lithium sulfate (Li₂SO₄) in I4̄2d, no. 122 by DFT-PBE -> total magnetic moment per atom 0.00 Bohr magnetons per atom
RaBaHf₂O₆ in Fm3̄m, no. 225 by DFT (r2SCAN) -> total magnetic moment per atom 0.00 Bohr magnetons per atom
spinel mercury chromite by PBE0 -> total magnetic moment per atom 0.86 Bohr magnetons per atom
Ac2V2O3Te2 in I4/mmm by DFT (r2SCAN) -> total magnetic moment per atom 0.00 Bohr magnetons per atom